DFT results

| compound | case | theory | remark | result |
|---|---|---|---|---|
| silicon (100) surface in the 2×1 reconstruction with one iodine atom at each end of every dimer | etch step (*Si)2(*SiI)SiI + Cl2(g) → (*Si)2SiICl + *SiICl (Cl2 breaking the Si-Si dimer bond), simulation cell of 1.18 nm² | HSE06-D3(BJ)//r²SCAN+rVV10 | not checked against measurements; includes the strain of a crowded layer | adsorption energy before reaction (negative if bound) -0.23 eV; reaction energy (from the separated reactants to the product) 0.06 eV; reaction energy (from the separated reactants to the product, at the best site found) -0.41 eV |
| α-cristobalite SiO2(101) with 4.9 single silanols per nm² | reaction O-SiHCl2* + NH3 → O-SiCl2(NH2)* + H2 (co-reactant's ligand exchange; following O-H* + SiHCl3 → O-SiHCl2* + HCl; the grafted Si is bonded to one O of the surface), 1.63 nm² cell | r²SCAN+rVV10 | not checked against measurements | adsorption energy before reaction (negative if bound) -0.75 eV; reaction energy (from the separated reactants to the separated products) -0.76 eV; reaction energy (from the separated reactants to the separated products, at the best site found) -0.90 eV; reaction energy (from the separated reactants to the adsorbed products, before desorption) -0.85 eV; desorption energy of the gaseous product 0.09 eV |
| clean Ge(001)-2×1 | reaction GeH3CH3(g) → GeH2CH3* + H* (dissociative adsorption) at neighbouring atoms of two dimers in one row (bare Ge and bare Ge), 2.56 nm² cell | r²SCAN+rVV10 | not checked against measurements | adsorption energy before reaction (negative if bound) -0.57 eV; reaction energy (from the separated reactants to the product) -1.54 eV |